First-principles data

gaseous Co(SiCl3)(CO)2, name: dicarbonyl(trichlorosilyl)cobalt
functional: ωB97X-D3(BJ)
remark: a ground state's spin is unsure
Hirshfeld charge of the cobalt atom: 0.07 e
Hirshfeld charge on the trichlorosilyl ligand: -0.22 e
minimum Hirshfeld charge on a single CO ligand: 0.07 e
most positive carbonyl ligand charge (Hirshfeld): 0.08 e
Hirshfeld spin population on the Co atom: 1.87
Hirshfeld spin population on the trichlorosilyl ligand: 0.11

gaseous Co(CO)(NO)⁻, doublet, anion of: carbonyl(nitrosyl)cobalt
functional: ωB97X-D3(BJ)
Hirshfeld charge of the cobalt atom: -0.14 e
q_Hirshfeld(CO): -0.40 e
Hirshfeld charge on the nitrosyl ligand: -0.46 e
Hirshfeld spin population on the Co atom: -1.17
Hirshfeld ρs(CO ligand): 0.56
Hirshfeld spin population on the nitrosyl ligand: 1.62

gaseous Co(CO)2(NO)(OH2)⁺, doublet, cation of: aquadicarbonyl(nitrosyl)cobalt
functional: ωB97X-D3(BJ)
Hirshfeld charge of the cobalt atom: 0.23 e
minimum Hirshfeld charge on a single CO ligand: 0.16 e
most positive carbonyl ligand charge (Hirshfeld): 0.17 e
Hirshfeld charge on the nitrosyl ligand: 0.15 e
Hirshfeld charge on the aqua ligand: 0.29 e
Hirshfeld spin population on the Co atom: 1.79

gaseous CoCp(CO)⁻, doublet, anion of: carbonyl(cyclopentadienyl)cobalt
functional: ωB97X-D3(BJ)
Hirshfeld charge of the cobalt atom: -0.08 e
Hirshfeld charge on the Cp ligand: -0.49 e
q_Hirshfeld(CO): -0.42 e
Hirshfeld spin population on the Co atom: 1.31
Hirshfeld spin density on the cyclopentadienyl ligand: 0.03
Hirshfeld ρs(CO ligand): -0.34